DFT results

## NpSi (P21/m)
HSE06 results
net moment: 0.00 μB/atom

## hexagonal thallium cobalt trichloride (P63/mmc), UUDD spin arrangement
AM05 results
net moment: 0.00 μB/atom

## tetragonal Co1 Ni2 Pd1 (P4/mmm)
PBEsol+SOC results
net moment: 0.82 μB/atom

## tetragonal Mg1 Mn4 Se2 Te3 (I-4m2)
HSE06 results
net moment: 2.00 μB/atom

## tetragonal Co3 Mn1 Ni2 Pd2 (P-4m2)
r2SCAN results
net moment: 1.46 μB/atom

## orthorhombic Fe5 Mn1 Ni2 (Pmmm)
PBEsol results
net moment: 2.09 μB/atom

## FeIr2Zn (R-3m), spins parallel
AM05 results
net moment: 0.72 μB/atom

## tetragonal Cr1 Cu2 Pd5 (I4/mmm)
AM05 results
remark: not the ground state
net moment: 0.35 μB/atom

## tetragonal Co1 Pt7 (I4/mmm), -0.8% biaxial strain parallel to (001)
r2SCAN results
net moment: 0.49 μB/atom

## tetragonal iron antimonate (I41md), +2.4% biaxial strain parallel to (001)
PBEsol results
net moment: 0.00 μB/atom

## orthorhombic Hf2 O8 Ti1 V1 (C222)
optPBE-vdW results
net moment: 0.08 μB/atom

## tetragonal As2 Ni1 U1 (P4/nmm)
PBEsol results
remark: not the ground state
net moment: 0.32 μB/atom